Calculated properties

WTa5C6 (space group C222) by GGA-PBEsol -> bulk modulus 244 GPa
α-ThSi2-type lanthanum digermanide, +1.5% [001] uniaxial strain by PET-MAD-S 1.6 (machine-learned potential) (remark: without LO-TO splitting) -> highest phonon wavenumber at q = 0 (without LO–TO splitting) 199 1/cm
CdB (space group R-3m) by WC -> average DOS within approximately ±0.2 eV of the Fermi level 0.296 states/eV per atom, mean magnitude of the group velocity on the Fermi surface 9.107 10⁵ m/s
Hf8Ag2CuNi (space group I4/mmm) by SevenNet-l3i5 (machine-learned potential) -> Debye temperature from elastic constants 187.1 K
Sc2Rh2TeS (space group P-4m2) by r²SCAN -> mass density 6.642 g/cm³, average nearest-neighbor distance 2.634 Å, Te–neighbour distance averaged over the 4 closest atoms 2.675 Å, S–neighbour distance averaged over the 4 closest atoms 2.614 Å
ordered MgSe0.5Te0.5 (space group I-42d) by LDA -> cell volume per atom 28.6 Å3/atom
ZrNbSe4 (space group I-4m2), -1% [001] uniaxial strain by HSE -> average DOS within approximately ±0.2 eV of the Fermi level 0.320 states/eV per atom
antiperovskite La3InO (space group Pm-3m) by r²SCAN+SOC -> cell volume per atom 26.3 Å3/atom
molybdenum disilicide (space group P4/mmm) by HSE -> min. optical phonon freq. at Γ (imag. as negative) 184.1 1/cm
ordered Hf0.5Zr0.5SiAs (space group P4mm) by r²SCAN -> basal-plane resistivity due to electron-phonon scattering at 300 K 13.97 μΩ-cm, phonon resistivity ρph parallel to c at T = 300 K 76.58 μΩ-cm, e-ph coupling constant 0.446, electron mean free path λ (300 K) 8.935 nm
Li3Cl2At (space group Imm2), +2.4% (001) biaxial strain by rev-vdW-DF2 -> cell volume per atom 24.5 Å3/atom
Ca3Zn5S7Se (space group P3m1) by optB88-vdW (remark: doubtful: it includes the strain energy of another functional's geometry) -> ΔEf -1.28 eV/atom